Calculated properties

According to transition-state theory on r²SCAN+rVV10 (no better than guessing on published processes), the initial uptake of MoO2Cl2 after the inhibitor butanoic acid (100 Pa; a full layer wherever it stays) on bare Mo(110) vs. amorphous Si3N4, NH2 and NH densities 4.3 and 4.3 nm⁻² (precursor at 10 Pa) (remark: this method missed its lab check on sticking probabilities; first steps on ideal surfaces, not a film's selectivity; one patch of a glass that a learned potential made; the slab has a lower form; this approach missed its lab check on selectivity) has a log10 of the Mo(110)/Si3N4 uptake rate ratio at 250 °C of 8.8.